Calculated properties

rVV10 predicts that Cd2Cl3Br (Pmm2) has a Voigt–Reuss–Hill shear modulus of 8.77 GPa, a Young's modulus E in the Hill approximation of 23.50 GPa and a Poisson's ratio (Voigt–Reuss–Hill average) of 0.340.
PBEsol predicts that AgBiSCl$_2$ (Cmcm) has a Voigt–Reuss–Hill shear modulus of 18.05 GPa, a Young's modulus E in the Hill approximation of 48.11 GPa, a Poisson's ratio (Voigt–Reuss–Hill average) of 0.333, a longitudinal sound velocity v$_l$ (polycrystalline) of 3.464 km/s and an isotropic aggregate V$_S$ of 1.735 km/s.